initially clean amorphous HfO2 after adsorption of 10.0 HCl/nm², 1.20 nm² supercell | r²SCAN+rVV10 (remark: a rebuilt layer, which a real surface needn't reach; one patch of a glass that a learned potential made) | average Bader charge, before surface modification, on surface O atoms that receive 1 added H: -1.34 e | mean Bader charge of surface O bonded to 1 added H, after modification: -1.32 e | d_bb(O–Hf), mean over intact back bonds, before modification, surface O bonded to 1 added H: 2.122 angstrom | average length of the unbroken O–Hf back bonds after surface modification, for surface O atoms with 1 added H attached: 2.247 angstrom
amorphous Si3N4 film surface with NH2 and NH site densities of 4.3 and 4.3 nm⁻², respectively, reaction N-[C3H7Cl2Si]* + Ru(EtCp)2 → N-Ru(EtCp)* + [C3H7Cl2Si]EtCp (Ru(EtCp)2 = bis(ethylcyclopentadienyl)ruthenium) at a full inhibitor layer of trichloro(propyl)silane (bound by Si(nPr)Cl3 + H* → SiC3H7Cl2* + HCl; 2.6 per nm²), less one molecule per cell,, surface cell area 1.16 nm² | ωB97M-V//r²SCAN+rVV10 (remark: not checked against measurements; its edge-sharing tetrahedra may be unusually reactive; one patch of a glass that a learned potential made; the separated products may be too high; the slab has a lower form) | reaction energy from the separated reactants to the separated products: 3.38 eV
Cl solute at the Σ5 (210)[001] STGB in bcc Mo, occupying Mo lattice sites, 1.13 solutes per nm² | r²SCAN + Landauer transport (remark: this method missed its lab check on pure metals' clean boundaries; may not be converged) | change in specific resistance relative to the clean grain boundary: -0.045 fΩ m² | area-specific resistance: 0.901 fΩ m² | mean electron reflection probability: 52.2 % | Landauer conductance divided by cross-sectional area: 0.5795 ×10¹⁵ S/m²
Si(CH3)3(OC(CH3)(CHC(CH3)(O))) adsorbed on Ni(111) | optB88-vdW//rev-vdW-DF2 (remark: the same calculation in rev-vdW-DF2 missed its lab check) | adsorbate binding energy (negative = attractive): -2.00 eV | formation energy with CH4(g), H2O(g), SiH4(g) and H2(g) as reference species: 3.53 eV
uncoated TiN(100) substrate, ordered monolayer of the thiol C11H24OS (R-SH → RS* + ½ H2, R = 11-hydroxyundecyl), 3.74 molecules/nm², 1 per cell | optB88-vdW on rev-vdW-DF2 geometries (remark: this kind of calculation missed its lab check; such changes were mostly too negative; noisy by about 0.05 eV) | WF shift vs. uncoated substrate: 0.85 eV
diamond cubic Si (space group Fd-3m), Fe on Si's site, charge -1, 1 unpaired electron, no free-carrier scattering | PBEsol (partly with r²SCAN force constants) + T-matrix and Boltzmann transport (remark: the same calculation in r2SCAN missed its lab check on dopants that give free carriers; leaves out scattering by the defect's spin or reorientation; rough, as its electronic state depends on the k-points) | lattice thermal conductivity at 300 K for a defect concentration of 1 × 10¹⁷ cm⁻³: 128 W/mK | κ_lat(300 K) at a defect concentration of 1×10¹⁸ cm⁻³: 117 W/mK | 300 K lattice thermal conductivity at a defect density of 1E19 cm-3: 87.1 W/mK | k_ph (300 K, defect conc. 1e20 cm⁻³): 41.7 W/mK
bond scission of adsorbed HCOOH that gives COOH* and H* on ruthenium (10-15) | r²SCAN+rVV10//rev-vdW-DF2 (remark: the same calculation in rev-vdW-DF2 missed its lab check; the saddle is mainly another motion than the bond's breaking) | intrinsic activation energy of the surface step, from the adsorbed reactant: 0.24 eV | transition-state energy relative to the gas-phase reactant: -1.36 eV
amorphous Al2O3 with 7.2×10¹⁴ OH/cm², inhibitor layer of octylphosphonic acid (bound by OctPO3H2 → OctPO3H2*), surface cell area 1.11 nm² | rev-vdW-DF2//r²SCAN+rVV10 (remark: r2SCAN+rVV10 missed its lab check on layers' densities and losses; one patch of a glass that a learned potential made; some protons have moved; the slab has a lower form) | differential reaction energy per molecule between coverages of 0 and 0.9 nm⁻²: -2.44 eV | differential reaction energy per molecule between coverages of 0.9 and 1.8 nm⁻²: -2.28 eV | differential reaction energy per molecule between coverages of 1.8 and 2.7 nm⁻²: -1.71 eV | differential reaction energy per molecule between coverages of 2.7 and 3.6 nm⁻²: -2.32 eV | differential reaction energy per molecule between coverages of 3.6 and 4.5 nm⁻²: -1.74 eV | differential reaction energy per molecule between coverages of 4.5 and 5.4 nm⁻²: -0.25 eV
non-crystalline InGaZnO4 formed by cooling at 3 kelvin per picosecond, O atom (bonded to 1 In, 2 Ga and 1 Zn; 2.91 Å from the defect) at interstitial H (charge -1; as H on metal; nearest metals Zn at 1.8 Å, Zn at 2.0 Å, Ga at 2.0 Å, Ga at 2.8 Å and Zn at 3.1 Å) | HSE06 on r²SCAN geometries (remark: such values missed their lab check; a learned potential made the glass; usually not the lowest form at this charge) | C_Q (e²qQ/h) of ¹⁷O: 3.53 MHz
formation of [Ru(C2H3O2)(H2O)5]²⁺ from [Ru(H2O)6]³⁺ and C2H3O2⁻ in aqueous solution with release of H2O, ligand, in any protonation state: acetate | LC-ωPBE-D3(BJ)/SMD//B3LYP-D4 with no outer waters (remark: the same calculation in ωB97M-V/SMD missed its lab check; the method's mean absolute error on like measurements is 8.8 log units) | lg K for complex formation at 25 °C: 16.3
alpha-cristobalite SiO2 (101) surface carrying 4.9 × 10¹⁴ single silanols/cm², band of the rock of CH3 bonded to C (mixed with the bend of CH bonded to two C and Hf; the higher in wavenumber of 2 such; 3 modes per cell) at the reacting site after the step O-H* + Hf(MeCp)2Me(OMe) → O-Hf(MeCp)2(OMe)* + CH4, 1.6 nm² surface cell | rev-vdW-DF2 (remark: such values missed their lab check in r2SCAN+rVV10; the product may have lower forms) | ω_harm (intensity-weighted mean): 1017 cm-1
monatomic chlorine adsorbed on the (110) facet of gamma-phase TiAl terminated by aluminum atoms | rev-vdW-DF2 (remark: this method missed its lab check) | adsorbate binding energy (negative = attractive): -3.61 eV | formation energy with HCl(g) and H2(g) as reference states: -1.33 eV
outward migration of nitrogen at Ir(111), 1.7 N/nm², subsurface (≤ 2.15 Å deep) → surface, most stable site of each | rev-vdW-DF2 | overall ΔE‡ (no ZPE correction): 0.13 eV | zero-point energy (ZPE) contribution to the activation barrier: -0.03 eV | pre-exponential factor at 300 °C: 8.6e+12 s⁻¹
Ag_3 cluster on the clean MgO(100) surface, lowest-energy flat-lying configuration | r²SCAN+rVV10 (remark: the flat form isn't level) | shortest Ag-Ag internuclear distance in the cluster: 2.61 angstrom | d_min to surface O: 2.36 angstrom | Bader net charge on the supported cluster (positive = electron-deficient): -0.25 e | total Hirshfeld spin moment of the cluster: 0.7 μB | E_adh, frozen free-cluster reference (positive = bound): 1.64 eV
Ta(CH2)* on Si-terminated TaSi2(10-12) | rev-vdW-DF2 | net adsorbate charge (Bader partitioning of the electron density): -0.08 e | ΔΦ upon adsorption (1 adsorbate per 1.53 nm²): -0.28 eV | highest adsorbate normal-mode frequency (harmonic approximation): 2997 cm-1
rock salt Al0.75Sc0.25N with Y on 2.08% of the cation sites, stress-free, one quasi-random Al35Sc12YN48 cell | HSE06 on r²SCAN+rVV10 geometries (remark: the same calculation in r2SCAN+rVV10 missed its lab check) | total energy difference with respect to the wurtzite phase: 173.4 meV per formula unit
gas-phase dissociative ionization e⁻ + GeCl3(dmae) → GeCl2(dmae) + Cl⁺ + 2 e⁻, dmae: 2-dimethylaminoethoxo | PBE0-D3(BJ)//ωB97X-D3(BJ) (remark: not checked against measurements) | 0 K thermochemical limit for the reaction: 16.46 eV
fluorinated monoclinic ZrO2(-111) surface at a F coverage of 18.0 nm⁻², reaction Zr* + 4 F* + Ga(NMe2)3(g) → Zr vacancy + ZrF3(NMe2)(g) + GaF(NMe2)2(g) at a top Zr atom (originally bonded to already come out onto the surface, 6.4 Å from its site, and has 6 F), surface: rebuilt, cell area: 1.33 nm² | rev-vdW-DF2//r²SCAN+rVV10 (remark: r2SCAN+rVV10 missed its lab check on which materials etch; the surface has many rebuilt forms, and lower ones may exist; the surface is metastable, as it has a lower form) | overall reaction energy per removed atom: 2.40 eV
clean copper (111) surface, reaction Ta(NMe2)5 → C10H29N5Ta* + H* (by C-H scission; Ta(NMe2)5 = pentakis(dimethylamido)tantalum) at a full inhibitor layer of acetic acid (bound by AcOH → C2H3O2* + ½ H2; 6.7 per nm²), surface cell area 1.48 nm² | rev-vdW-DF2//r²SCAN+rVV10 (remark: not checked against measurements; a higher saddle may lie on the way; the inhibitors move aside, over an unknown barrier) | ΔE‡ relative to the separated reactants: 2.52 eV | ΔE‡ (from the adsorbed state): 3.02 eV | transition-state energy difference between the inhibited and uninhibited surfaces (inhibited − uninhibited, each at its best site): 2.86 eV
reaction cyclo[C(CH2CH3)CH2CH2CHCH]* → EtCpH* + H* on Al/Co-terminated CoAl(110), EtCpH: 1-ethylcyclopentadiene | rev-vdW-DF2 (remark: this method missed its lab check) | intrinsic activation energy of the surface step, from the adsorbed reactant: 0.45 eV
wurtzite GaN (space group P63mc), O on N's site next to a vacancy of Ga, in its lowest form at each charge | DD-r²SCAN (remark: the spin is unsure; not checked against measurements) | defect relaxation volume for q = 0: 2.3 Å³ | slope of the defect formation energy versus biaxial strain in the (001) plane (tensile positive) for charge state 0: -57 meV/% | dE_f/dε for uniaxial stress ∥ [100] (ε > 0 in tension, q = 0, min. over orientations): -30 meV/% | strain derivative of the defect formation energy for uniaxial stress along [100] (tensile strain positive), charge state 0, maximum over defect orientations: 3 meV/%
aqueous cleavage of the Si-F bond of Si(OSiH3)2(OH)-F (a cluster model of fluorinated SiO2) by OH⁻, associative attack at 1 molar etchant, with 3 more water molecules included explicitly | DLPNO-CCSD(T)/CBS//B3LYP-D4 plus ωB97M-V/SMD solvation (remark: this method missed its lab check; the change with temperature is unreliable) | lg(k/s⁻¹) per bond from Eyring theory at 80 °C and c(etchant) = 1 mol/L: 2.1
CF3COOH adsorbed on the clean α-MoO3(010) surface, molecular adsorption, coverage 0.77 nm⁻² | rev-vdW-DF2//r²SCAN+rVV10 (remark: not checked against measurements) | electronic adsorption energy ΔE_ads, exothermic negative: -0.37 eV
AlRu (space group Pm-3m), unsupported Ø 1.56 nm nanowire with [111] axial orientation, made, 74 atoms/cell, cell formula Al37Ru37 | RPBE on rescaled r²SCAN geometries (remark: functionals differ widely on its moments) | N(E_F): 0.984 states/(eV atom)
NbLiO3 (space group R3c), cleavage along the (01-12) plane, LiNbO3-type, cleaved between atomic layers 0.98 Å apart to give Li- and O-terminated surfaces | PBEsol on rescaled r²SCAN geometries (remark: not checked against measurements; may depend on the slab's thickness) | ideal work of separation to form two surfaces relaxed with (1×1) periodicity: 1.652 J/m^2 | unrelaxed cleavage energy (total for both faces): 2.52 J/m^2
gaseous MnI, name: manganese monoiodide | ωB97M-V//ωB97X-D3(BJ) | ΔE_relax (cation, neutral geometry → cation geometry): -0.10 eV | anion relaxation energy (E_relaxed − E_neutral geometry): -0.14 eV
gaseous OsH, name: osmium monohydride | ωB97X-D3(BJ) | Os–H distance: 1.587 angstrom
Cr⁻ production from gas-phase CrO by electron attachment with O atom loss | B2GP-PLYP-D3(BJ)//ωB97X-D3(BJ) (remark: not checked against measurements; spin-contaminated) | 0 K thermochemical limit for the reaction: 3.49 eV
GaAs, zinc-for-gallium substitution (Zn_Ga), charge -1, atom: Ga with 4 As at 2.43 to 2.47 Å, 4.0 Å from the defect | r²SCAN ΔSCF (remark: such values missed their lab check, which had only other elements; one k-point can split like atoms by about 0.3 eV) | ΔE_B(Ga 2p) relative to the perfect crystal: -0.28 eV | Ga 2p initial-state CLS vs. defect-free bulk: -0.28 eV | final-state relaxation contribution to the Ga 2p BE shift from the perfect-lattice value: 0.00 eV
dissociation of IrOF into IrF and O in the gas phase | ωB97M-V//ωB97X-D3(BJ) (remark: not checked against measurements; unsure, as CCSD(T) disagrees; includes a large, rough spin-orbit shift) | bond dissociation energy (BDE) at 0 K: 5.50 eV
Al2Sr3Si2 (space group Immm), r2SCAN-optimized geometry with lattice parameters a < b < c | HSE06 + Boltzmann transport with a constant relaxation time (remark: the same calculation in r2SCAN missed its lab check on Hall coefficients for a constant mean free path; a component's sign depends on the scattering that is assumed; so anisotropic that a polycrystal's value can lie far from the mean) | ordinary Hall coefficient R_0 at 295 K in a weak field parallel to a (negative for electron-like carriers): 6.88 ×10⁻¹⁰ m³/C | ordinary Hall coefficient for B ∥ b and ω_cτ ≪ 1 at 295 K (R_H < 0 for electrons): 0.758 ×10⁻¹⁰ m³/C | low-field ordinary Hall coefficient R_H at 295 K for B ∥ c: 4.98 ×10⁻¹⁰ m³/C | low-field ordinary Hall constant at 295 K, averaged over field directions (positive if hole-like): 4.20 ×10⁻¹⁰ m³/C
a-In–Ga–Zn–O with cation ratio In:Ga:Zn = 1:1:2, H atom (neighbours Zn at 1.70 Å (which has 4 O), Ga at 1.96 Å (4 O); nearest O at 2.15 and 2.32 Å) at interstitial H (charge 0; as H on metal; nearest metals Zn at 1.7 Å, Ga at 2.0 Å, Zn at 2.3 Å, Ga at 2.5 Å and Ga at 3.4 Å) | LAK on r²SCAN geometries (remark: a learned potential made the glass; the structure isn't a minimum in HSE06; this form is never the stable one in HSE06) | site-projected s spin magnetisation (PAW sphere): 0.195 electrons